Simulation summary

Cu₃Pd₄Pt (space group Pmma), neutral vacant Pd site (Va_Pd) (site 2 of 2), 32-atom supercell, referenced to the pure elements by r2SCAN+SOC (remark: doubtful: it includes the strain energy of another functional's geometry) => E_form 1.42 eV